First-principles data

polar Pca2₁ phase of HfO2 with 3.12 cat.% Si and 3.12 cat.% Ce, unstressed, one Hf30SiCeO64 special quasi-random structure, single-domain, long axis labelled 1, positive 3 along the polarization relative to the fluorite parent phase; r2SCAN+rVV10; clamped-ion piezoelectric constant e33 0.59 C/m²; internal-strain part of the piezoelectric constant e33 -2.16 C/m²; clamped-ion elastic constant C33 455 GPa
β-Si3N4(0001) with 6.0 NH2 and 6.0 NH per nm², etch step (*N)2(*NH)SiH + HF(g) + H2O(g) → (*N)2(*NH)SiF + H2(g) + H2O(g) (HF replacing H, with H2O as the proton's relay), 1.50 nm² cell; transition-state theory on HSE06-D3(BJ)//r2SCAN+rVV10 (remark: r2SCAN+rVV10 missed its lab check on barriers; a higher saddle may lie on the way); log10 of the rate constant of crossing the barrier in s⁻¹ (from the adsorbed state, 25 °C) -23.3; log10 of the rate constant of crossing the barrier in s⁻¹ (from the adsorbed state, 250 °C) -7.8; log10 of the rate constant of crossing the barrier in s⁻¹ (from the adsorbed state, 600 °C) 0.4
shorted capacitor of wurtzite Al0.67Sc0.33N (0001) on Pt(111) and under Pd(111), 8 cation planes thick, ordered alloy with zigzag chains of the rarer cation, fcc Pt and fcc Pd strained to fit the film, abrupt single-domain model, polarized toward the top interface, at the interface that the polarization points away from; r2SCAN+rVV10 (remark: not checked against measurements); areal density of contacts from the film's N to the electrode's Pt 10.9 per nm²; shortest length of contacts from the film's N to the electrode's Pt 2.09 Å; mean length of contacts from the film's N to the electrode's Pt 2.12 Å; areal density of contacts from the film's Sc to the electrode's Pt 14.5 per nm²; shortest length of contacts from the film's Sc to the electrode's Pt 2.66 Å; mean length of contacts from the film's Sc to the electrode's Pt 3.31 Å
bare In0.5Ga0.5As(110), recoil ejection of As from the surface, kick 25° from the outward normal at a random open azimuth to the As atom, which has 2 As-In and 1 As-Ga bonds to the surface and is outermost, 1.46 nm² cell at 0 K, one trajectory after a recoil of 7.719 eV; r2SCAN molecular dynamics; force pulling the As back (at 156.65 fs) 0.50 eV/Å; force pulling the As back (at 197.37 fs) 0.31 eV/Å; force pulling the As back (at 252.64 fs) 0.18 eV/Å
bare Au(111), ordered monolayer of the alcohol C10H5F17O (R-OH → RO* + ½ H2, R = 1H,1H,2H,2H-perfluorodecyl), 2.75 molecules per nm², 1 per cell; optB88-vdW on rev-vdW-DF2 geometries (remark: this kind of calculation missed its lab check; such changes were mostly too negative; noisy by about 0.05 eV; without the herringbone reconstruction); change in work function on coating 0.61 eV
freestanding (011)-oriented HfO2 thin film 8 cation layers thick, cut from the ferroelectric orthorhombic Pca2_1 phase, polar direction c, 37 Å² surface cell with 2 F⁻ attached to the positive face and 2 O exchanged for F on the negative face; HSE06 on r2SCAN+rVV10 geometries (remark: not checked against measurements; includes the effect of the field from its faces' net charge; the bare film is only metastable; it may have no barrier to the lower form; only metastable); energy change from the bare film (per pair of charges put on the faces, taking up HF and giving off H2O, negative if favorable) -2.240 eV
AlInP2 [#115], carbon incorporated on the indium sublattice (C_In); hybrid DFT (HSE06); distance from the C atom to its nearest neighbour, P (charge +1) 1.99 Å; displacement of the C atom from the lattice site (charge +1) 0.02 Å; distance from the C atom to its nearest neighbour, P (charge 0) 1.87 Å; displacement of the C atom from the lattice site (charge 0) 0.61 Å; distance from the C atom to its nearest neighbour, P (charge -1) 1.83 Å; displacement of the C atom from the lattice site (charge -1) 0.85 Å
TiCp(NMe2)3 adsorbed on bare C54-TiSi2(001), coverage 0.64 per nm², reacted: split into TiC6H18N3 (on Si and Ti) and C5H5 (on Ti), 5 Ti-C bonds opened and 1 Ti-H bond formed; r2SCAN+rVV10 (remark: not checked against measurements; the thin slab distorts; the surface is metastable, as it has a lower form; other products may be lower); reactive adsorption energy from the gas (negative if exothermic) -2.53 eV
Rh(C2H4)2(acac)* → Rh(C2H4)2* + acac* on Rh(100), acac: acetylacetonate; r2SCAN+rVV10//rev-vdW-DF2 (remark: this method puts whole depositions too far uphill); reaction energy (each species adsorbed separately) -0.75 eV
hexafluorobutadiene adsorbed on GaN(0001), with OH on three in four of the top Ga atoms and H2O on the rest, not dissociated, surface concentration 0.95E14 cm-2; rev-vdW-DF2//r2SCAN+rVV10 (remark: not checked against measurements; the slab has an unscreened polarization field; the surface is metastable, as it has a lower form; at best metastable, as a reacted form is lower in r2SCAN+rVV10); adsorption energy (negative if bound) -0.33 eV
c-silicon, copper–tin defect pair (Cu_i–Sn_Si), N↑ − N↓ equivalent to 0 μB at q = +1 and 1 μB at q = 0; DD-r2SCAN + one-dimensional multiphonon theory with HSE06 coupling (remark: from an extrapolated curve; other routes probably dominate; such values missed their lab check badly, and real capture can be far faster); direct multiphonon capture cross-section at 300 K (electron capture at charge +1) 9.6e-17 cm²
S3SeZn4 [#215], tellurium incorporated on the sulfur sublattice (Te_S), ordered phase of the alloy; DFT (r2SCAN); Bader charge of the Te atom (defect charge 0) -0.61 e
hydroxylated m-ZrO2(-111) slab with 4.5 bridge-bonded OH per nm² of surface, C atom (in C16H41HfN4; bonded to 3 H and C; one of 8 alike) of reacted Hf(NEt2)4 (turned into C16H41HfN4 (with H from the slab, on O)), coverage 0.56 × 10¹⁴ cm⁻²; r2SCAN ΔSCF on r2SCAN+rVV10 geometries (remark: its lab check passed, but had no case like this; other products may be lower); core-level C 1s binding energy (from the vacuum level of the adsorbate-free surface, calibrated to one measured line) 289.66 eV
amorphous In-Ga oxide (In:Ga = 2:1), O atom (neighbours In at 2.10 Å (which has 5 O), In at 2.12 Å (6 O), In at 2.13 Å (5 O), In at 2.56 Å (6 O); 2.59 Å from the defect) at interstitial H (charge -1; as H on metal; nearest metals Ga at 1.5 Å, In at 2.5 Å, Ga at 2.6 Å, Ga at 3.1 Å and In at 3.4 Å); DFT (r2SCAN) (remark: not checked against measurements; a learned potential made the glass; usually not the lowest form at this charge; includes a lasting rearrangement of the glass; without the cell's charged background, about 0.2 eV higher per unit of positive charge; with the core hole its sign may differ); initial-state O 1s binding-energy shift (relative to its element's mean in the defect-free film) -0.29 eV; initial-state O 1s binding-energy shift (relative to the same atom without the defect) -0.38 eV
low-density a-InGaZnO4 (ρ = 4.75 g/cm³), Ga atom (neighbours O at 1.81, 1.84 and 1.92 Å; H at 1.63 Å; nearest metal Zn at 2.95 Å; 1.63 Å from the defect) at an O vacancy with one H 4.1 Å away (charge +1; as H on metal; the missing O was bonded to 2 Ga and 1 Zn; the metals nearest to the vacant site are Zn at 2.0 Å, Ga at 2.5 Å, Ga at 3.3 Å, In at 3.6 Å and In at 3.7 Å); r2SCAN ΔSCF (remark: not checked against measurements; a learned potential made the glass; includes a lasting rearrangement of the glass; without the cell's charged background, about 0.2 eV higher per unit of positive charge); core-level Ga 2p binding-energy shift (relative to its element's mean in the defect-free film) 0.48 eV
gaseous GaMe(SMe), name: (methanethiolato)(methyl)gallium; binary-encounter-Bethe (BEB) theory on G0W0 levels//ωB97X-D3(BJ) (remark: not checked against measurements); electron-impact ionization rate coefficient (Maxwellian electrons, kT = 2 eV) 8.3e-16 m³/s; electron-impact ionization rate coefficient (Maxwellian electrons, kT = 3 eV) 5e-15 m³/s; electron-impact ionization rate coefficient (Maxwellian electrons, kT = 5 eV) 2.6e-14 m³/s; electron-impact ionization rate coefficient (Maxwellian electrons, kT = 10 eV) 1.2e-13 m³/s
monoclinic gallium(III) oxide, indium–iron defect pair (In_Ga–Fe_Ga), charge +1, spin 2, on the Ga site with 6 O at a mean 2.00 Å and the Ga site with 6 O at a mean 2.00 Å, about C1 symmetry; PBEsol on HSE06 geometries (remark: the ground state is unsure); net spin on all the Fe atoms 3.20 electrons; net spin on all the Ga atoms 0.06 electrons; net spin on all the In atoms 0.01 electrons; net spin on all the O atoms 0.74 electrons
bare amorphous Al2O3, C atom (bonded to 3 H and Al; one of 2 alike) of intact adsorbed AlMe3, coverage 0.90 per nm²; r2SCAN+rVV10 (remark: one small patch, and a learned potential made the glass; at best metastable, as a reacted form is lower); shortest bond length C-H 1.09 Å; longest bond length C-H 1.10 Å; bond length C-Al 1.95 Å; height above the adsorbate-free surface's top heavy atom 2.5 Å
a-In-Zn-O (In:Zn = 2:1) containing an H_i defect, simulation cell of 168 atoms, sample ID 3, Fermi level at the conduction band bottom, energies vs. ½H2; hybrid DFT (HSE06) (remark: a learned potential made the glass; the activation energy is too high, to judge by measurements); lowest formation energy plus long-range migration barrier (charge +1) -0.26 eV
non-crystalline SiO2 with free OH at an areal density of 1.4 nm⁻², etch step (*O)3Si(OH) + HF(g) + NH3(g) → (*O)3SiF + H2O(g) + NH3(g) (HF replacing OH, with NH3 as the proton's relay), Si center with Si-O distances of 1.62, 1.63, 1.65 and 1.66 Å before reaction, 1.62 Å bond cleaved, 1.45 nm² simulation cell; HSE06-D3(BJ)//r2SCAN+rVV10 with a ωB97M-V cluster correction (remark: not checked against measurements; one patch of a glass that a learned potential made; one site of one small amorphous model; the surface is metastable, as it has a lower form); co-adsorption energy of both molecules before reaction (negative if bound) -1.34 eV; reaction energy (from the separated reactants to the separated products) -0.38 eV; reaction energy (from the separated reactants to the adsorbed products, before desorption) -0.84 eV; desorption energy of both gaseous products 0.47 eV
rock-salt magnesia, hydrogen–titanium defect pair (H_i–Ti_Mg), charge +1, atom: Ti with 1 H at 1.56 Å and 6 O at 2.08 to 2.10 Å, part of the defect; r2SCAN ΔSCF (remark: such values missed their lab check, which had only other elements); core-level Ti 2p binding-energy shift (relative to Ti on Mg's site at charge +2) -1.91 eV; initial-state part of the Ti 2p shift (relative to Ti on Mg's site at charge +2) -1.88 eV; final-state (screening) part of the Ti 2p shift (relative to Ti on Mg's site at charge +2) -0.03 eV
a-Al2O3 on a-InGaZnO4, O vacancy with added F (charge +1; 6.0 Å into the amorphous InGaZnO4 from the interface; nearest its centre are F at 0.0 Å, Zn at 2.0 Å and In at 2.1 Å) in a stack; PBEsol on HSE06 geometries (remark: atoms' shifts narrowly missed their lab check; one small model of the interface; includes a wider rearrangement of the stack); initial-state Zn 2p binding-energy shift caused by the defect (one atom 2.0 Å from the defect's centre) 0.47 eV; initial-state In 3d binding-energy shift caused by the defect (one atom 2.1 Å from the defect's centre) 0.25 eV; initial-state Zn 2p binding-energy shift caused by the defect (one atom 2.4 Å from the defect's centre) 0.18 eV; initial-state In 3d binding-energy shift caused by the defect (one atom 2.4 Å from the defect's centre) 0.23 eV; initial-state O 1s binding-energy shift caused by the defect (one atom 2.5 Å from the defect's centre, the lower in value of 2 sorts there) 0.07 eV; initial-state O 1s binding-energy shift caused by the defect (one atom 2.5 Å from the defect's centre, the higher in value of 2 sorts there) 0.13 eV
gaseous Sc(Me-amd)(SiH3)Cp, Me-amd: N,N'-dimethylacetamidinate; ωB97X-D3(BJ); dipole moment 5.80 D
CH3C(O)O* + O* -> CH2C(O)O* + OH* on Ir (100); harmonic transition-state theory on rev-vdW-DF2 (remark: this method missed its lab check on barriers; the barrier may be too low, as DFT didn't follow the whole path); log10 of the backward rate constant in s⁻¹ (300 °C, per site at unit coverages) 2.7